DFT results

Crystal & Space group & expt. & Functional & Remark & Formation energy from the elements [eV per atom] \\
\hline
triclinic Ag$_{2}$Ga$_{2}$Se$_{3}$Te & P1 & - & PET-OMat-S (machine-learned potential) & - & -0.30 \\
tetragonal B$_{4}$CO$_{4}$ & I-4 & - & MACE-MPA-0 (machine-learned potential) & - & -1.66 \\
tetragonal AgAuIn & I4mm & - & DFT (PBEsol) & - & -0.06 \\
orthorhombic AlP$_{3}$Si & Pnma & - & r2SCAN meta-GGA & - & -0.38 \\
LiCrCoIO6 & R3 & - & HSE06 hybrid DFT & doubtful: it includes the strain energy of another functional's geometry & -1.23 \\
monoclinic AlO$_{6}$PbSnTi & Pm & - & HSE06 hybrid DFT & doubtful: it includes the strain energy of another functional's geometry & -2.17 \\
Y4InSe2S & I4/mmm & - & MS0 & - & -1.62 \\
Sc2Cu4Ni2Ge & C2/m & - & SevenNet-0 (machine-learned potential) & - & -0.36 \\
orthorhombic IrSiTa & Pnma & - & r2SCAN+SOC & - & -0.87 \\
B1 strontium sulphide & - & formation enthalpy -452.3 kJ/mol, or -2.344 eV/atom (298 K) & PET-OMat-S (machine-learned potential) & - & -2.16 \\
monoclinic MoSb$_{3}$W & Cm & - & SCAN & doubtful: it includes the strain energy of another functional's geometry & 0.17 \\
monoclinic Hf$_{2}$N$_{3}$Ti$_{2}$ & C2/m & - & OFR2 & doubtful: it includes the strain energy of another functional's geometry & -1.81 \\